monoclinic Ag2BeSiSe2S2 in C2; HSE06 with spin-orbit coupling where it matters, at 300 K; hole density-of-states effective mass (HSE06): 1.05 m_e
triclinic AgGaSi3H2Cl3 in P-1, carriers: holes; HSE06 with spin-orbit coupling where it matters, at 300 K; hole density-of-states effective mass (HSE06): 1.32 m_e
orthorhombic ZnBeS2 in Pna21; HSE06 with spin-orbit coupling where it matters, at 300 K; hole density-of-states effective mass (HSE06): 1.02 m_e
monoclinic gallium(III) selenide; HSE06 with spin-orbit coupling where it matters, at 300 K; hole density-of-states effective mass (HSE06): 0.88 m_e